DFT results

r²SCAN+rVV10//rev-vdW-DF2 predicts that the elementary step CH3C(O)O* + O* → CH2C(O)O* + OH* on Ru(0001) (remark: not checked against measurements) has an energy change of the surface reaction, each species adsorbed on its own of 0.72 eV.